DFT-r2SCAN run on lithium tetrahydridogallate [Cmcm] finished: nearest-neighbour Ga–H distance = 1.57 Å, nearest-neighbour Li–H distance = 1.94 Å
DFT-r2SCAN run on Ti3AlO [Pm-3m] finished: nearest-neighbour Ti–O distance = 2.05 Å, nearest-neighbour Ti–Al distance = 2.90 Å